Simulation summary

RuMo2TiN2 [#44] by PET-OMAD-S (machine-learned potential) → volume 11.5 Å³ per atom